DFT results

Task: estimate the harmonic transition-state theory on optB88-vdW//rev-vdW-DF2 result for the reaction Ni(tmeda)Cl2* → NiCl2* + tmeda* on Al/Ni-terminated NiAl(110) precovered with 7.3 CH3 per nm² (1.64 nm² cell, tmeda: tetramethylethylenediamine) (remark: the same calculation in rev-vdW-DF2 missed its lab check on clean surfaces' barriers; any barrier to entering the layer is left out; DFT didn't follow the whole path; may be too fast, as any rise to the separated fragments isn't counted).
Answer: base-10 logarithm of the reaction probability per incident gas molecule at 300 °C, if not blocked by the layer -0.5

Task: estimate the HISS result for a substitutional platinum dopant paired with a substitutional aluminum dopant in Si (spin state with total moment 0 μB for defect charge +1 and 1 μB for defect charge 0) (remark: from an extrapolated curve; such barriers missed their lab check, and real ones can be far lower).
Answer: classical thermal barrier for electron capture from the 1D configuration-coordinate model, starting charge state +1 1.15 eV and classical thermal barrier for hole capture from the 1D configuration-coordinate model, starting charge state 0 0.17 eV

Task: estimate the harmonic transition-state theory on optB88-vdW//rev-vdW-DF2 result for N<sub>2</sub>H<sub>4</sub>* → NH<sub>2</sub>NH* + H* on Cp-precovered Ir(111) (1.9 Cp/nm²) (1.61 nm² of surface per periodic cell) (remark: the same calculation in rev-vdW-DF2 missed its lab check on clean surfaces' barriers; the layer has a lower arrangement that the search missed; any barrier to entering the layer is left out).
Answer: base-10 logarithm of the reaction probability per incident gas molecule at 300 °C, if not blocked by the layer -0.1

Task: estimate the r2SCAN meta-GGA result for decohesion between adjacent (111) planes in SrTiO<sub>3</sub> in Pm-3m (cubic perovskite structure, cleavage dividing the atoms of one atomic plane between the two halves, O-terminated on one surface and SrO-terminated on the other) (remark: in r2SCAN the structure is unstable, or nearly so, even before it's strained; this cut was chosen for its relaxed work, and a flat one may break fewer bonds; on a k-mesh that may miss the band edges).
Answer: computed band gap at a rigid opening of 0.15 Å 2.20 eV, computed band gap at a rigid opening of 0.3 Å 1.93 eV, computed band gap at a rigid opening of 0.45 Å 1.64 eV, computed band gap at a rigid opening of 0.6 Å 1.38 eV, computed band gap at a rigid opening of 0.8 Å 1.08 eV and computed band gap at a rigid opening of 1.05 Å 0.79 eV

Q: What does LAK with a full core hole on r²SCAN geometries give for an O atom (neighbours Ga at 1.85 Å (which has 4 O), Zn at 2.02 Å (4 O), Ga at 2.15 Å (6 O), In at 2.17 Å (5 O); 3.77 Å from the defect) at an O vacancy (charge +2; the missing O was bonded to 1 In, 2 Ga and 1 Zn; nearest metals In at 2.0 Å, Ga at 2.0 Å, Zn at 2.2 Å, Ga at 2.4 Å and Ga at 3.4 Å) in a-InGaZnO (In:Ga:Zn = 2:3:1) (broadened by 1 eV, energy scale aligned to the experimental peak of ZnO) (remark: not checked against measurements; a learned potential made the glass; includes a lasting rearrangement of the glass)?
A: The cross section at the 1st of 2 maxima in the O K-edge NEXAFS spectrum is 1.40 Mb and the σ<sub>abs</sub> at O K-edge peak 2 of 2 is 0.46 Mb.

Task: estimate the DFT (PBEsol) result for the band of the symmetric Mo-O stretch of O bonded to Mo and Zn (one mode per cell) at the reacting site after the step O-H* + MoO2Cl2 → O-MoO2Cl* + HCl on hydroxylated wurtzite ZnO(0001) surface at a bridging OH coverage of 5.6 nm⁻² (cell covering 1.1 square nanometres) (remark: the slab has an unscreened polarization field; the product may have lower forms).
Answer: mean bond distance of the stretching bonds 1.787 Å

Task: estimate the r²SCAN on HSE06 geometries result for aluminum-site magnesium paired with aluminum-site hafnium in AlN (charge -1, spin 1/2, about Cs symmetry, nucleus: Al with 4 N at 1.89 to 1.93 Å, 2.98 Å from the atom with the most spin, mean of 2 alike).
Answer: quadrupole coupling constant C<sub>Q</sub>(²⁷Al) -1.43 MHz and Voronoi spin population of the atom 0.121 electrons

Task: estimate the PBEsol ΔSCF on HSE06 geometries result for a Zr atom (bonded to 7 O at 2.08 to 2.23 Å; 2.2 Å from the defect's centre; 4.0 Å into the amorphous ZrO2 from the interface) at an O vacancy (charge +2; 4.1 Å into the amorphous ZrO2 from the interface) in a stack of amorphous ZrO2 on amorphous Al2O3 (remark: atoms' shifts narrowly missed their lab check; one small model of the interface; includes a wider rearrangement of the stack).
Answer: Zr 3d BE shift vs. the same atom without the defect 0.45 eV, initial-state contribution to the Zr 3d core-level shift relative to the same atom without the defect 0.50 eV and final-state relaxation contribution to the Zr 3d BE shift vs. the same atom with no defect -0.05 eV

Q: What does LAK with a full core hole on r²SCAN geometries give for an O atom (of a hydroxyl; neighbours Zn at 1.98 Å (which has 4 O), Zn at 2.00 Å (4 O), Zn at 2.13 Å (4 O); H at 0.968 Å; 0.97 Å from the defect) at interstitial H (charge +1; as a hydroxyl; nearest metals Zn at 2.5 Å, Zn at 2.5 Å, Zn at 2.6 Å, Zn at 2.7 Å and Zn at 2.8 Å) in amorphous oxide of In and Zn in the atomic ratio 1:5 (broadened by 1 eV, energy scale aligned to the experimental peak of ZnO) (remark: such values missed their lab check; a learned potential made the glass; includes a lasting rearrangement of the glass)?
A: The E<sub>onset</sub> (O K-edge, σ = 0.25 Mb) is 532.99 eV, the centroid energy of the O K-edge absorption spectrum between 528 and 548 eV is 539.38 eV, the location of the 1st of 3 maxima in the O K-edge absorption cross-section is 536.5 eV, the energy of the 2nd of 3 peaks in the O K-edge XANES is 538.8 eV and the O K-edge absorption peak energy (3rd of 3 peaks) is 542.8 eV.

Q: What does ωB97M-V/SMD//B3LYP-D4 give for water attack on a Si(OH)<sub>3</sub>-CH<sub>2</sub>Si(OH)<sub>3</sub> cluster representing SiC or SiCO with Si–C bond rupture in aqueous medium (3 additional explicit water molecules, pure water, associative mechanism) (remark: this method missed its lab check)?
A: The electronic energy of the pre-reaction complex with respect to the separated reactants is -51.8 kJ/mol, the ΔE<sub>el</sub>(separated reactants → TS1, Si–O formation + 2 H transfers) is 36.3 kJ/mol, the ΔE<sub>elec</sub> of the intermediate (adduct) vs. separated reactants is 27.8 kJ/mol, the E<sub>elec</sub> of transition state TS2 (Si–C cleavage with 3-fold H transfer) relative to the sum of the isolated reactant energies is 112.7 kJ/mol and the electronic energy ΔE of the product complex referenced to the free reactants is -136.3 kJ/mol.

Q: What does optB88-vdW//rev-vdW-DF2 give for Cu(CF3C(O)CC(CF3)O)(cod) adsorbed on Al/Cu-terminated θ-CuAl2(101) (cod: 1,5-cyclooctadiene) (remark: the same calculation in rev-vdW-DF2 missed its lab check; some starts fell apart, so it may be short-lived)?
A: The formation energy with Cu(s), CH<sub>4</sub>(g), H<sub>2</sub>O(g), HF(g) and H<sub>2</sub>(g) as reference species is 15.88 eV.

Q: What does HSE06 on r²SCAN geometries give for an O atom (bonded to 1 In and 3 Zn; 2.62 Å from the defect) at an O vacancy holding one H (charge +1; as H on metal; the missing O was bonded to 1 In and 3 Zn; nearest metals In at 1.8 Å, Zn at 2.1 Å, Zn at 2.2 Å, Zn at 2.2 Å and In at 3.3 Å) in amorphous oxide of In and Zn in the atomic ratio 1:3 (remark: such values missed their lab check; a learned potential made the glass)?
A: The oxygen-17 quadrupolar coupling C_Q is -1.53 MHz.

Task: estimate the rev-vdW-DF2 result for NiCl2 adsorbed on Si-terminated NiSi2(111) precovered with 15.6 Si per nm² (1.15 nm² cell) (remark: this method missed its lab check on clean surfaces; an adsorbed state may be short-lived; it may split as it lands).
Answer: E<sub>ads</sub> (negative if bound) -3.17 eV and E<sub>ads</sub> − E<sub>ads</sub>(clean surface), positive if weaker 0.01 eV

Task: estimate the r²SCAN+rVV10 result for the band of the C-H stretch of CH3 bonded to C (the lower in wavenumber of 2 such; 2 modes per cell) at the reacting site after the step SiH3(NiPr2) → SiH3* + NiPr2* on clean (0001) surface of ruthenium (cell covering 1.0 square nanometres) (remark: not checked against measurements; the product may have lower forms).
Answer: IR band intensity per simulation cell (electric field along the surface normal) 13 km/mol

Task: estimate the HSE06 hybrid DFT result for an interstitial fluorine atom paired with gallium-site iron in GaN (most stable geometry for each charge state) (remark: not checked against measurements).
Answer: lowest principal elastic dipole moment at charge -1 and E<sub>F</sub> = E<sub>v</sub> (positive sign: defect expands the lattice) 10.7 eV, second-largest principal value of the elastic dipole tensor P<sub>ij</sub> at q = -1 with the Fermi level at the valence band edge (positive sign for expansion) 11.0 eV and largest elastic dipole eigenvalue at charge -1, Fermi energy at the valence-band maximum (positive if the lattice expands) 12.9 eV

Task: estimate the B3LYP-D4/C-PCM result for the first transition state in the aqueous oxidation of the Si-H bond of SiH(NH2)2-H (a cluster model of hydrogen-rich nitride or polysilazane) by H2O2 (3 further explicit waters, etchant at 1 mol/L, multistep oxidation; at this point: Si-O forms and 2 H transfers).
Answer: length of the Si–H bond to the leaving group 1.470 Å, magnitude of the imaginary vibrational frequency 525 cm⁻¹, length of the forming Si–O bond 2.357 Å and angle between the incoming and leaving groups at the reaction center 78 degrees

Q: What does r²SCAN+rVV10 give for the etch step XeF2(g) → F (on 1 Pt) + XeF (on 1 Pt) (XeF2 breaking its Xe-F bond) on adsorbate-free Pt(111) (simulation cell with a 1.07 nm² cross-section parallel to the surface) (remark: a structure isn't fully relaxed; its electronic state is in doubt)?
A: The ZPE correction to the activation energy from the adsorbed state is -0.02 eV and the zero-point contribution to the energy of the transition state above the separated reactants is -0.02 eV.

Q: What does r²SCAN with semicore states give for a Ga atom (bonded to 5 O at 1.88 to 1.96 Å) in amorphous oxide of Ga and Zn in the atomic ratio 2:1 (defect-free quenched configuration #8) (remark: such values missed their lab check; a learned potential made the glass)?
A: The ⁷¹Ga QCC (C_Q) is -18.0 MHz.

Q: What does DFT (PBEsol) give for vacancy-compensated Ba-doped Pca2₁ Hf<sub>0.5</sub>Zr<sub>0.5</sub>O<sub>2</sub>, Ba on 6.25% of cation sites and vacancies on 3.12% of O sites (film orientation (111), biaxial strain 0%, alloy model: one Hf<sub>15</sub>Zr<sub>15</sub>Ba<sub>2</sub>O<sub>62</sub> SQS, domain state: single, tensor axes: 1 = long axis, 3 = P direction from the fluorite reference) (remark: not checked against measurements)?
A: The piezoelectric coefficient e<sub>33</sub> is -1.53 C/m2, the piezoelectric coefficient e<sub>31</sub> is -1.48 C/m2, the piezoelectric coefficient e<sub>32</sub> is -1.94 C/m2, the piezoelectric coefficient e<sub>15</sub> is -0.32 C/m2 and the piezoelectric coefficient e<sub>24</sub> is 0.53 C/m2.

Task: estimate the rev-vdW-DF2 result for the elementary step Al(CH<sub>3</sub>)<sub>2</sub>F* → Al(CH<sub>3</sub>)<sub>2</sub>* + F* on D0₂₃-type ZrAl<sub>3</sub>(110) with Al termination.
Answer: Al-F bond length in the transition state (breaking bond) 3.26 Å, ν<sub>imag</sub> of the transition state (magnitude, slab frozen) 80 cm⁻¹, Bader charge on the adsorbate in the transition state (net) -1.42 e and zero-point energy correction to the forward activation energy -0.03 eV

Q: What does HSE06 hybrid DFT give for silicon-site tin paired with silicon-site phosphorus in alpha-quartz SiO<sub>2</sub> in P3<sub>2</sub>21 (total magnetization (μB): 1 for q = 0, 0 for q = -1, metastable minimum for q = -1) (remark: such values missed their lab check)?
A: The Franck–Condon relaxation energy in charge state 0 after a vertical transition from charge state -1 is 1.52 eV, the Huang-Rhys parameter for charge state 0, from the relaxed geometry of charge state -1 is 57, the effective phonon energy ħΩ in charge state 0, along the 0/-1 configuration coordinate is 22 meV, the Franck–Condon relaxation energy in charge state -1 after a vertical transition from charge state 0 is 1.57 eV, the Huang-Rhys parameter for charge state -1, from the relaxed geometry of charge state 0 is 57 and the effective phonon energy ħΩ in charge state -1, along the 0/-1 configuration coordinate is 23 meV.

Q: What does TASK on r²SCAN+rVV10 geometries give for WS<sub>2</sub> (2H polytype, P63/mmc) containing 7.7×10²⁰ Tc atoms per cm³ on 4.17% of its W lattice sites (bulk layered material, dopants in the neutral charge state, periodically repeated, pristine-host r2SCAN+rVV10 cell, C2v (mm2) point symmetry at the dopant site, without SOC) (remark: not checked against measurements; another form is close in energy, and other methods may prefer it)?
A: The total magnetization per dopant atom is 0.99 Bohr magnetons, the atom-resolved magnetic moment M(Tc) is 0.52 Bohr magnetons and the magnetic moment on the nearest neighbors of Tc is 0.08 Bohr magnetons.

Task: estimate the PBE0-D3(BJ)//ωB97X-D3(BJ) result for an intermediate formed when NiCl<sub>2</sub> undergoes gas-phase ligand exchange with Al(C<sub>2</sub>H<sub>5</sub>)<sub>3</sub> to yield Ni(C<sub>2</sub>H<sub>5</sub>)Cl and Al(C<sub>2</sub>H<sub>5</sub>)<sub>2</sub>Cl (on the triplet surface, with both reactant-side and product-side bonds) (remark: not checked against measurements).
Answer: enthalpy at 298 K with respect to the infinitely separated reactants -161.7 kJ/mol

Task: estimate the r²SCAN-D4//ωB97X-D3(BJ) result for gaseous RuCl3I (remark: a ground state's spin is unsure).
Answer: S–T gap (E<sub>triplet</sub> − E<sub>singlet</sub>) 13.2 kJ/mol and energy of the quintet relative to the singlet -5.4 kJ/mol

Task: estimate the HISS result for an O vacancy holding one H in amorphous In-Hf oxide (In:Hf = 5:1) (remark: a learned potential made the glass; not checked against measurements).
Answer: σ over sites of the H insertion energy per atom, from H<sub>2</sub> gas into the vacancy, empty charge state 0, filled charge state +1, E<sub>F</sub> = CBM 0.44 eV and σ over sites of the H insertion energy per atom, from H<sub>2</sub> gas into the vacancy, empty charge state +2, filled charge state +1, E<sub>F</sub> = CBM 0.61 eV

Q: What does PBEsol on HSE06 geometries give for an interstitial nitrogen atom paired with carbon-site sulfur in 4H-SiC in P6<sub>3</sub>mc (4H polytype, charge 0, spin 1/2, on the hexagonal site of C, about C1 symmetry, nucleus: N with 1 S at 1.59 Å and 2 Si at 1.71 to 1.73 Å, part of the defect, 3.07 Å from the atom with the most spin) (remark: this charge is never the stable one)?
A: The ¹⁴N isotropic hyperfine coupling constant is 1.12 MHz, the axial part b of the ¹⁴N hyperfine interaction (A∥ = a<sub>iso</sub> + 2b) is 0.08 MHz and the Voronoi spin population of the atom is 0.002 electrons.

Q: What does r²SCAN-D4//ωB97X-D3(BJ) give for the pre-reaction complex of the gas-phase protolysis Rh(OH)<sub>2</sub>F<sub>4</sub> + H<sub>2</sub>O → Rh(OH)<sub>3</sub>F<sub>3</sub> + HF (quartet PES) (remark: not checked against measurements)?
A: The enthalpy at 298 K with respect to the infinitely separated reactants is -31.8 kJ/mol.

Q: What does RPBE//r²SCAN+rVV10 give for the etch step (*Si)2SiF2 + F(g) → (*Si)SiF3 + *Si• (F• breaking the Si-Si back bond; once the site has reacted with 1 F2) on Si<sub>0.5</sub>Ge<sub>0.5</sub>(100)-(2×1) with its dimer atoms each bearing one F (site Si initially bonded to F (1.59 Å), F (1.59 Å), Si (2.34 Å) and Si (2.35 Å), 1.22 nm² cell) (remark: not checked against measurements; its electronic state is in doubt; one random arrangement of the alloy)?
A: The ΔE<sub>rxn</sub> (separated reactants → product) is -3.71 eV.

Task: estimate the r²SCAN+rVV10//rev-vdW-DF2 result for the decomposition of adsorbed AlH(N(CH<sub>3</sub>)<sub>3</sub>) to adsorbed Al(N(CH<sub>3</sub>)<sub>3</sub>) and an adsorbed hydrogen atom on the Al/Ru-terminated (110) surface of RuAl (remark: this method puts whole depositions too far uphill; the slab's lower magnetic state isn't used).
Answer: reaction energy for separately adsorbed reactants and products 0.01 eV

Task: estimate the HSE06 hybrid DFT result for an O vacancy near the interface in HfO<sub>2</sub>/SiO<sub>2</sub>/Si(110) (interface 2, first SiO<sub>2</sub>/HfO<sub>2</sub> contact, site 0.3 Å inside a-SiO<sub>2</sub>, coordinated by 1 Hf + 1 Si) (remark: one site in one model; includes a wider rearrangement of the stack; not converged with the cell's size; this method missed its lab check).
Answer: effective correlation energy U_eff at charge state +1 -1.57 eV

Q: What does r²SCAN+rVV10 give for the band of the twist of SiH2 bonded to two O (mixed with the torsion of OH bonded to Si; one mode per cell) at the reacting site after the step O-SiH2(NEt2)* + H2O → O-SiH2(OH)* + HNEt2 (earlier: SiH2(NEt2)2 binds at O-H and loses NEt2 as HNEt2) on amorphous InGaZnO4 with 6.9 OH per nm² (1.2 nm² cell) (remark: such values missed their lab check in r2SCAN+rVV10; one small patch, and a learned potential made the glass; the product may have lower forms)?
A: The harmonic vibrational wavenumber ν̃ is 732 cm⁻¹ and the harmonic wavenumber after deuteration (H → D) is 543 cm⁻¹.

Q: What does RPBE//rev-vdW-DF2 give for the reaction Al(CH3CH(CH2)CH3)2(Me-amd)* → Al(CH3CH(CH2)CH3)(Me-amd)* + CH3CH(CH2)CH3* on Al/Cu-terminated η2-CuAl(001) (axes b < c < a) (Me-amd: N,N'-dimethylacetamidinate)?
A: The apparent activation energy relative to the gas-phase reactant is 0.56 eV.